## YbNi4P2 (No. 136)
r2SCAN results
shear elastic modulus: 83 GPa
Young's modulus E: 215 GPa